Formula	Space group	System	Functional	Result
Y₂GeP	No. 63	-	r²SCAN	interband contribution to ε2 at 3 eV 13; interband contribution to ε2 at 5 eV 8.1
Rh₂SnSb	No. 31	119Sn Mössbauer spectrum	r²SCAN	Sn isomer shift relative to CaSnO₃ or SnO₂ 1.72 mm/s; Mössbauer quadrupole splitting of tin -0.94 mm/s; EFG tensor eigenvalue Vzz for Sn 10.4 ×10²¹ V/m²; ηQ(Sn) 0.74
CaPdGa₂Al	No. 44	-	r²SCAN	volume-specific absorption cross-section σ_abs/V of a small sphere in H₂O (400–700 nm) 20 μm²/μm³; volume-specific absorption cross-section σ_abs/V of a small sphere in H₂O (700–1350 nm) 5.0 μm²/μm³
Tl₃InSb₂Se₆	No. 12	-	r2SCAN+rVV10	electron occupation of the 6s subshell per thallium atom 1.9; Tl 6s-band center vs. VBM (occupied states) -4.83 eV; electron occupation of the 6p subshell per thallium atom 1.0; electron occupation of the 5s subshell per indium atom 1.0; In 5s-band center vs. VBM (occupied states) -6.09 eV; electron occupation of the 5p subshell per indium atom 1.6
C₁₄H₁₀N₂O₄PtS₄	No. 2	-	r2SCAN+rVV10	incompressibility 24 GPa
Fe(TeO₃)F	No. 14	-	HSE	max. abs. magnetic moment per Fe atom (within atomic spheres) 4.03 μ_B; max. abs. magnetic moment per O atom (within atomic spheres) 0.11 μ_B
MgIn₂Te₂Se₂	No. 5	-	r2SCAN+rVV10	m*h,a 0.18 m_e; b-axis hole mass mh,b 1.3 m_e; hole effective mass perpendicular to the ab plane 12 m_e
La8RhPd5	I-4	-	r²SCAN	V/N 27 Å³/atom
TaAu4Zn5	P4/mmm	-	r²SCAN	elastic stiffness constant C11 194 GPa; elastic stiffness constant C12 115 GPa; elastic stiffness constant C13 133 GPa; elastic stiffness constant C33 154 GPa; elastic stiffness constant C44 59.4 GPa; elastic stiffness constant C66 35.5 GPa
NaTlHgS₂	No. 12	-	r2SCAN+rVV10 shifted to the HSE06 gap	calculated absorption onset relative to the band gap 0.28 eV; E_onset (direct absorption, α = 10/μm) 2.17 eV; α at 589 nm (direct transitions only) 4.6 per μm; limiting efficiency of a 0.5-micrometre-thick solar cell based on the direct absorption spectrum 20.9 %
NbZn₅	No. 65	-	r²SCAN	interband contribution to ε2 at 0.5 eV 16; interband contribution to ε2 at 0.75 eV 17; interband contribution to ε2 at 1 eV 18; interband contribution to ε2 at 1.25 eV 21; interband contribution to ε2 at 1.5 eV 20; interband contribution to ε2 at 2 eV 21
Ta4PtC2	Cmcm	-	r²SCAN	bandgap calculated with spin–orbit coupling (SOC) 0.00 eV